First-principles data

When a 2D sheet of ZnCl₂ is calculated with SCAN, the ΔH_f is -1.29 eV per atom.
We ran MACE-MPA-0 (machine-learned potential) on Ni4GeSi3 in R3 and found that its cell volume per atom is 11.7 Å^3/atom.